* ordered Mg0.5Zn0.5S0.75Te0.25 [Amm2, orthorhombic], at 4 gigapascals: PET-OMat-S (machine-learned potential) volume 22 Å³/atom
* ordered BeZn2SeTe0.5S1.5 [Cm, monoclinic]: r²SCAN volume 20 Å³/atom
* NbPt3Ta [Cmcm, orthorhombic]: PET-OMAD-S (machine-learned potential) formation energy -0.6 eV/atom
* NiPt2Ru [Fm-3m, cubic]: LDA density of states within about 0.2 eV of the Fermi level 1.431 states/eV per atom, mean Fermi velocity 2.524 10⁵ m/s, spin polarisation near the Fermi level -14.02 %, largest spin moment on one atom 0.980 μB
* HgZn3Se4 [P-43m]: optB86b-vdW volume 25 Å³/atom
* Lu3O12Sc3Ta [R3, rhombohedral]: r²SCAN highest zone-centre vibration of the computed cell 786.6 cm⁻¹, energy of mixing from Sc6TaO12 and Lu6TaO12 in the R-3 structure 8.204 meV/atom
* NbZr2 [I4/mmm, tetragonal]: PBEsol volume 20 Å³/atom
* Ir4Fe [R-3m]: PET-OMat-S (machine-learned potential) elastic constant C44 146.3 GPa, Poisson's ratio (Hill average) 0.218, longitudinal speed of sound in a polycrystal 4.995 km/s, transverse speed of sound in a polycrystal 2.999 km/s, elastic Debye temperature 409.1 K
* GeMg2Se6Ti [R3, rhombohedral]: HSE12s calculated smallest direct gap 0.661 eV
* Al3Ga2GeLa6 [C2, monoclinic]: PBEsol density of states within about 0.4 eV of the Fermi level 1.031 states/eV per atom, highest zone-centre vibration of the computed cell 284.3 cm⁻¹
* Hf3Sn [P63/mmc]: HSEsol calculated band gap 0.0 eV
* AlBaMgPt2 [I-4m2, tetragonal]: PBEsol phonon-limited resistivity at 300 K 16 μΩ cm
* Sn3ZnSe4 [Amm2]: r²SCAN density 5.691 g/cm³, mean distance to the nearest neighbour 2.687 Å, lattice constant a 4.140 Å, lattice constant b 11.51 Å, lattice constant c 9.030 Å, mean distance from the Sn site to its 4 nearest neighbours 2.921 Å
* AlBrS [C2/m, monoclinic]: r2SCAN+D3(BJ) (remark: without LO-TO splitting) highest zone-center phonon frequency 509 cm-1
* CsH4PdRb [Pmmm, orthorhombic]: HSE06 (remark: without LO-TO splitting) highest zone-center phonon frequency 1846 cm-1
* CdHg3O6Zn2 [P1, triclinic]: HSE06 hole mass (harmonic mean over directions) 0.313 m_e
* Bi2NOSc4Zr2 [I4/mmm, tetragonal]: optB86b-vdW calculated band gap 0.0 eV
* Ag2GeHgS2SeTe [P1, triclinic]: PBEsol formation energy -0.2 eV/atom
* Ca3La3Rh3PdPt2 [C2]: PET-OMat-S (machine-learned potential) bulk modulus 65 GPa
* YNiNS [R-3m]: HSE06+D3(BJ) volume 16 Å³/atom
* Bi2SnZn [I-42d, tetragonal], +1.5% strain along the [001] axis, no transverse cell relaxation: r²SCAN mean distance to the nearest neighbour 2.792 Å, shortest distance from Zn to its first shell of neighbours 2.741 Å, longest distance from Zn to its first shell of neighbours 2.741 Å
* Hg2SnTe4Zn [R3m, rhombohedral]: TASK calculated band gap 0.7 eV
* Ge2NiPd2Ru [P-4m2, tetragonal]: PBEsol formation energy -0.3 eV/atom
* Sr2AgAuO4 [C2/m], +1% biaxial strain in the (100) plane, other dimensions held: HSE06 (remark: without LO-TO splitting) highest zone-center phonon frequency 563 cm-1